Simulation summary

According to r2SCAN+D4, K2InI5 in C2 has a hole conductivity effective mass (directional harmonic mean) of 1.675 m0.
At the PET-OMat-S (machine-learned potential) level, MgCd5Se2Te4 in P3m1 shows a mean atomic volume of 33.8 Å3/atom.